First-principles data

zinc indium vanadium arsenide Zn₂InVAs₄ (I4̄) by PET-OMAD-S (machine-learned potential) => lowest q = 0 optical phonon frequency ν_opt (minus sign if imaginary) 56.05 cm-1
ZnTiIr2 (Fm-3m), -2.4% biaxial strain in the (111) plane by DFT-PBE => lowest q = 0 optical phonon frequency ν_opt (minus sign if imaginary) 163.0 cm-1
NiCu₃ intermetallic (Pm3̄m), using the PtCu₃ cell parameters by EAM (force field) => lowest q = 0 optical phonon frequency ν_opt (minus sign if imaginary) 169.1 cm-1
GaAlSb2 (P-4m2) by RPBE => lowest q = 0 optical phonon frequency ν_opt (minus sign if imaginary) 61.29 cm-1
ordered Hf₀.₅Zr₀.₅Se₂ (P3̄m1), +2% (0001) biaxial strain by PBE+D3(BJ) => lowest q = 0 optical phonon frequency ν_opt (minus sign if imaginary) 25.75 cm-1
GeSSe, freestanding sheet, biaxially strained in plane by +1.5% by MACE-MPA-0 (machine-learned potential) => lowest q = 0 optical phonon frequency ν_opt (minus sign if imaginary) 119.3 cm-1
cubic barium stannate, +2.4% equibiaxial strain in (110), other strain components zero by PET-OMAD-S (machine-learned potential) => lowest q = 0 optical phonon frequency ν_opt (minus sign if imaginary) 88.69 cm-1
ilmenite-type zinc metastannate, +1.5% (0001) biaxial strain by rigid-ion Morse (force field) => lowest q = 0 optical phonon frequency ν_opt (minus sign if imaginary) 117.8 cm-1
ZrGeO₄ (zirconium germanate) (P4̄m2) by SevenNet-0 (machine-learned potential) => lowest q = 0 optical phonon frequency ν_opt (minus sign if imaginary) -140.2 cm-1
Hf4Mo3C3N4 (I4mm) by PET-OMat-S (machine-learned potential) => lowest q = 0 optical phonon frequency ν_opt (minus sign if imaginary) -130.7 cm-1
sodium bismuth zirconium oxide NaBiZr₂O₆ (R3) by DFT-PBEsol => lowest q = 0 optical phonon frequency ν_opt (minus sign if imaginary) 113.8 cm-1
2H-gold by DFT-PBEsol => lowest q = 0 optical phonon frequency ν_opt (minus sign if imaginary) 40.54 cm-1
cubic perovskite cesium lead fluoride by DFT-PBE => lowest q = 0 optical phonon frequency ν_opt (minus sign if imaginary) -48.89 cm-1
Al2AsSb (R3m), -0.75% biaxial strain in the (0001) plane by PET-OMat-S (machine-learned potential) => lowest q = 0 optical phonon frequency ν_opt (minus sign if imaginary) 58.28 cm-1
TaP (P-6m2), on the lattice of MoP by DFT-PBEsol => lowest q = 0 optical phonon frequency ν_opt (minus sign if imaginary) 420.3 cm-1
cadmium titanium tin oxide CdTi₂SnO₆ (R3) by SevenNet-0 (machine-learned potential) => lowest q = 0 optical phonon frequency ν_opt (minus sign if imaginary) 82.89 cm-1
PbSnO₃ (lead metastannate) (Cmcm) by MACE-MPA-0+D3(BJ) (machine-learned potential) => lowest q = 0 optical phonon frequency ν_opt (minus sign if imaginary) 48.88 cm-1
NbW3Se8 (P-6m2), +2% biaxial strain in the (0001) plane by r2SCAN+rVV10 => lowest q = 0 optical phonon frequency ν_opt (minus sign if imaginary) 14.32 cm-1
ordered In₀.₅Ga₀.₅Sb (P3m1) by DFT-PBEsol => lowest q = 0 optical phonon frequency ν_opt (minus sign if imaginary) 30.49 cm-1
WMoS₃Se (P3m1), -4.5% [0001] uniaxial strain, lateral dimensions fixed by PBE+D3(BJ) => lowest q = 0 optical phonon frequency ν_opt (minus sign if imaginary) 44.87 cm-1
ordered Ga₀.₅Al₀.₅P (P3m1), using the GaAlAs₂ cell parameters by DFT (LDA) => lowest q = 0 optical phonon frequency ν_opt (minus sign if imaginary) 101.2 cm-1
L12 AgAu₃ by DFT-PBEsol => lowest q = 0 optical phonon frequency ν_opt (minus sign if imaginary) 89.60 cm-1
ordered ScGa₀.₅Al₀.₅ (Cmmm) by MACE-MPA-0 (machine-learned potential) => lowest q = 0 optical phonon frequency ν_opt (minus sign if imaginary) -74.31 cm-1
ordered Ge₀.₁Si₀.₉ (R3m) by PET-OMAD-S (machine-learned potential) => lowest q = 0 optical phonon frequency ν_opt (minus sign if imaginary) 64.14 cm-1
ordered Sn₀.₂₅Si₀.₂₅Ge₀.₅ (P3m1) by GFN1-xTB (tight binding) => lowest q = 0 optical phonon frequency ν_opt (minus sign if imaginary) 29.69 cm-1
HfSSe (P3m1), at 2 GPa by optB88-vdW => lowest q = 0 optical phonon frequency ν_opt (minus sign if imaginary) 114.8 cm-1
LiAgCSe₃ (Cc) by MACE-MPA-0 (machine-learned potential) => lowest q = 0 optical phonon frequency ν_opt (minus sign if imaginary) 26.51 cm-1
lithium palladium iodide Li₂PdI₆ (I4/mmm) by DFT-PBE => lowest q = 0 optical phonon frequency ν_opt (minus sign if imaginary) -189.3 cm-1
MgAg₂ intermetallic (Immm) by EAM (force field) (remark: doubtful: it relaxed to a cell whose proportions differ from the given one's by over 8%) => lowest q = 0 optical phonon frequency ν_opt (minus sign if imaginary) 85.05 cm-1
ordered Ge₀.₁₂₅Si₀.₈₇₅ (Pmm2), at 3 GPa by Tersoff (force field) => lowest q = 0 optical phonon frequency ν_opt (minus sign if imaginary) 136.1 cm-1
Li8NbO6 (R-3) by PET-OMat-S (machine-learned potential) => lowest q = 0 optical phonon frequency ν_opt (minus sign if imaginary) 162.8 cm-1
Na3BiO4 (Cmmm), -0.8% biaxial strain in the (001) plane by PET-OMat-S (machine-learned potential) => lowest q = 0 optical phonon frequency ν_opt (minus sign if imaginary) 53.18 cm-1